Computed values

| Formula | System | Functional | Remark | Result |
|---|---|---|---|---|
| gaseous W(OH)5 | - | PBE0-D3(BJ) | - | shortest W–O bond distance between the central atom and a ligand 1.851 Å; longest W-O bond length, centre to ligand 1.915 Å; IAO charge on the central W 1.90 e; net atomic charge of the central tungsten atom by Bader partitioning 2.83 e |
| amorphous 3:1:2 indium-gallium-zinc oxide | O atom (bonded to 4 In; 2.75 Å from the defect) at an O vacancy holding one H (charge -1; as H on metal; the missing O was bonded to 3 In and 1 Zn; nearest metals In at 1.7 Å, In at 2.1 Å, In at 2.5 Å, In at 2.7 Å and Zn at 3.7 Å) | LAK on r2SCAN geometries | such values missed their lab check; a learned potential made the glass; it may ionize in a larger cell; metals trap two of the electrons, and in HSE06 such forms are almost never as stable as charge +1 | nuclear quadrupole coupling constant C_Q of ¹⁷O 2.55 MHz |
| amorphous HfO2/amorphous SiO2 stack sandwiched between TiN(001) electrodes with 1.7 additional oxygen atoms/nm² | O atom (bonded to 1 Ti at 2.06 Å, 2 Hf at 2.14 to 2.21 Å and 1 La at 2.48 Å; bonded to the added La; 2.1 Å into the amorphous HfO2 from the electrode's outer plane) at La on Hf's site (2.9 Å into the amorphous HfO2 from the electrode's outer plane) in a stack | r²SCAN | one small model of the interface; includes a wider rearrangement of the stack | ground-state Bader charge of O -1.36 e; number of extra electrons on the core-ionised atom in bands within approximately 1 eV of the Fermi level -0.01 |
| gas-phase reaction AlF2Cl → AlF2 + Cl | - | a collision-limit estimate on CCSD(T)//PBE0-D3(BJ) | not checked against measurements | maximum possible log10 k∞ at 200 °C, k∞ in s⁻¹ -36.5; maximum possible log10 k∞ at 300 °C, k∞ in s⁻¹ -27.2; maximum possible log10 k∞ at 400 °C, k∞ in s⁻¹ -20.7 |
| the reaction IrH(PF3)3* → Ir(PF3)3* + H* on Ir(111) | - | optB88-vdW//rev-vdW-DF2 | the same calculation in rev-vdW-DF2 missed its lab check | reaction barrier measured from the adsorbed reactant 0.04 eV |
| a-Ga2O3 | Ga atom (bonded to 4 O; to 5 O without the defect; 2.17 Å from the defect) at an O vacancy holding one H (charge +1; as H on metal; the missing O was bonded to 3 Ga; nearest metals Ga at 1.9 Å, Ga at 2.2 Å, Ga at 2.3 Å, Ga at 3.3 Å and Ga at 3.7 Å) | r²SCAN | not checked against measurements; a learned potential made the glass; without the cell's charged background, about 0.2 eV higher per unit of positive charge; with the core hole its sign may differ | initial-state gallium 1s core-electron binding energy minus its mean value in the film without defects 0.92 eV; ΔE_B(Ga 1s, initial state) with respect to the same site in the defect-free cell 0.39 eV |
| AlN(10-10), with one OH on each top Al and one H on each top N | surface O atom (bonded to Al, and to Si of the adsorbate; level with the adsorbate-free surface's top heavy atom) beside the adsorbed product of the step O-H* + SiMe3(NMe2) → O-SiMe3* + HNMe2, coverage 1.08 per nm² | HSE06 ΔSCF on r2SCAN+rVV10 geometries | its lab check passed, but had no case like this; the surface is metastable, as it has a lower form; the product may have lower forms | O 1s core-electron binding energy (CEBE) from the adsorbate-free substrate's vacuum level on a scale anchored to one measured line 535.61 eV |
| a-InGaZnO4 at a low density of 5.53 g/cm³ | O atom (bonded to 2 In and 1 Ga; 3.35 Å from the defect) at an O vacancy holding one H (charge +1; as H on metal; the missing O was bonded to 1 In and 2 Ga; nearest metals Ga at 1.7 Å, In at 2.2 Å, Ga at 2.5 Å, Zn at 3.0 Å and Ga at 3.5 Å) | HSE06 on r2SCAN geometries | such values missed their lab check; a learned potential made the glass | nuclear quadrupole coupling constant C_Q of ¹⁷O 4.74 MHz |